Within r2SCAN on HSE06 geometries, the hydrogen-hydrogen pair ($\mathrm{H_{i}}$–$\mathrm{H_{i}}$) in rutile titanium(IV) oxide (#136) (charge +1, spin 1/2, about C1 symmetry, nucleus: Ti with 6 O at 1.87 to 2.03 Å, 2.87 Å from the atom with the most spin) (remark: not checked against measurements; this charge is never the stable one) is found to have a quadrupole coupling eQVzz/h of ⁴⁷Ti of 17.8 MHz.